Simulation summary

When a N substitutional on O (N(O)) in ZnO (zinc monoxide) (neutral charge state with 1 unpaired electron) is calculated with DFT-r2SCAN, the on-site force constant of N (softest direction) is 12.0 eV/Å², the on-site force constant of N (intermediate direction) is 12.6 eV/Å² and the on-site force constant of N (stiffest direction) is 13.2 eV/Å².